Within LAK on r²SCAN geometries, an H atom (neighbours Zn at 1.60 Å (which has 3 O), Zn at 1.73 Å (4 O); nearest O at 2.53 and 2.55 Å) at interstitial H (charge -1; as H on metal; nearest metals Zn at 1.6 Å, Zn at 1.7 Å, Ga at 2.7 Å, Zn at 3.1 Å and In at 3.1 Å) in low-density a-InGaZnO4 (ρ = 5.24 g/cm³) (remark: such values missed their lab check, which had only other elements; a learned potential made the glass; usually not the lowest form at this charge) is found to have a quadrupole coupling C_Q of ²H of 0.089 MHz and a field-gradient asymmetry η of 0.03.